Computed values

With r²SCAN, we obtain for the (010) surface of RuIr3O8 (space group Immm) a work function φ of 5.69 eV.
Calculations on the ThCo2Al5(103) surface (space group Immm) (non-spin-polarized) with r²SCAN yield a work function φ of 4.18 eV.
Calculations on the Ca7Bi3O2(010) surface (space group Cmmm) with r2SCAN+rVV10 yield a work function φ of 2.21 eV.
With r²SCAN, we obtain for the LaIrO4(110) surface (space group P21/c) a work function φ of 5.48 eV.
Calculations on the In3Te(110) surface (space group Imma) with RPBE yield a work function φ of 3.75 eV.
Calculations on the Cu7Ge(110) surface (space group Fm-3m) with r²SCAN yield a work function φ of 4.43 eV.
With r²SCAN, we obtain for the Cr3Ni7(010) surface (space group C2/m) a work function φ of 4.52 eV.
Calculations on the Hf2IrN2(110) surface (space group I4/mmm) with GGA-PBEsol yield a work function φ of 3.55 eV.
With r²SCAN, we obtain for the Ba3Ag3Cd2(010) surface (space group Cmcm) a work function φ of 2.24 eV.
With rev-vdW-DF2, we obtain for the (001) surface of Ta2Te (space group P4/nmm) a work function φ of 4.03 eV.
Calculations on the PdBi(11-20) surface (space group P63/mmc) with r²SCAN yield a work function φ of 4.38 eV.
With r²SCAN, we obtain for the (001) surface of Mg2RhSi2 (space group C2/m) a work function φ of 4.38 eV.